Calculations on CaCuPuS3 (Cmcm) with r2SCAN yield an average volume per atom of 21.5 Å³/atom.